DFT results

Q: What does r²SCAN+rVV10 give for the reaction Si-H + H2 → Si-H + H2 of one molecule with one Si-H bond in silicon-rich hydrogenated amorphous silicon nitride (SiN:H) with 13% H (modelled as Si52N56H16) (at one 1.48 Å bond picked as typical, with the attacked Si bonded to 1 H and 3 N, and the leaving H to 1 Si) (remark: barely checked against measurements; the glass is a bond-switching model; other bonds change too; probably about 0.2 eV too low, to judge by coupled cluster on molecules)?
A: The transition-state energy relative to the gas-phase molecule and pristine glass is 2.42 eV and the activation energy relative to the molecule's lowest-energy state next to the bond is 2.52 eV.